Task: estimate the PBE0-D3(BJ)//ωB97X-D3(BJ) result for the HfCl<sub>3</sub> + CH<sub>3</sub>Cl abstraction channel of the gas-phase HfCl<sub>4</sub> + CH<sub>3</sub> reaction (remark: the same calculation in ωB97M-V missed its lab check on activation energies; the saddle lies below the separated products; strong spin-orbit coupling is left out).
Answer: 298 K activation enthalpy for the doublet channel measured from the separated-reactant asymptote 102.8 kJ/mol

Task: estimate the PBE0-D3(BJ)//ωB97X-D3(BJ) result for the reaction Ga(CH<sub>3</sub>)<sub>3</sub>(g) + Si<sub>2</sub>H<sub>6</sub>(g) → Ga(SiH<sub>3</sub>)(CH<sub>3</sub>)<sub>2</sub>(g) + SiH<sub>3</sub>CH<sub>3</sub>(g) (remark: not checked against measurements).
Answer: activation enthalpy at 298 K relative to the separated reactants on the singlet surface 119.9 kJ/mol

Q: What does r2SCAN-D4//ωB97X-D3(BJ) give for the gas-phase protolysis Pt(CH2CHCH2)2 + HCOOH → Pt(CH2CHCH2)(HCOO) + CH3CHCH2 (remark: the same calculation in ωB97M-V missed its lab check on activation energies; part of the path wasn't followed, so the barrier may be higher)?
A: The activation enthalpy at 298 K relative to the separated reactants on the singlet surface is 26.9 kJ/mol.

Task: estimate the PBE0-D3(BJ) result for the gas-phase reaction PH3 + NH3 → PH2(NH2) + H2 (remark: not checked against measurements; the barrier from the reactants' complex may be much higher).
Answer: one-step enthalpic barrier at 298 K, measured from the isolated reactants 241.7 kJ/mol and entropy change from separated reactants to the transition state of one step (298 K, 1 bar) -135 J/(mol K)